First-principles data

- tetragonal copper aluminium disulphide (space group P42/m): r²SCAN C13 4.43 GPa, C33 72.23 GPa, C44 4.14 GPa, Poisson's ratio (Voigt–Reuss–Hill average) 0.256, isotropic aggregate VP 3.005 km s⁻¹, polycrystalline transverse sound velocity 1.722 km s⁻¹